orthorhombic titanium disilicide (Fddd), random substitution of titanium by ruthenium, 11.9 defects per 100 lattice sites, i.e. 36% of the Ti sublattice; DFT (PBEsol); typical d<sub>NN</sub>(Ru–Ru) 3.19 Å; typical nearest-neighbor distance from Ru to Ti 3.13 Å; typical nearest-neighbor distance from Ru to Si 2.48 Å; typical d<sub>NN</sub>(Ti–Ti) 3.13 Å; typical nearest-neighbor distance from Ti to Si 2.52 Å; typical d<sub>NN</sub>(Si–Si) 2.48 Å